Computed values

## Ti3NbN [R-3m], V substituting for Nb, 1 in 7
r2SCAN meta-GGA results
substitution energy E_sub: 0.18 eV